TlHBr2 [#140] by WC → Hill-averaged shear modulus GH 7.63 GPa, polycrystalline Young's modulus (Hill) 20.29 GPa, elastic tensor component C11 33.60 GPa, elastic tensor component C12 20.33 GPa, elastic tensor component C13 15.26 GPa
Cd3ZnSTe3 [R3m] by PBEsol → Hill-averaged shear modulus GH 16.44 GPa, polycrystalline Young's modulus (Hill) 44.12 GPa, elastic tensor component C11 72.20 GPa, elastic tensor component C12 34.18 GPa, elastic tensor component C13 31.72 GPa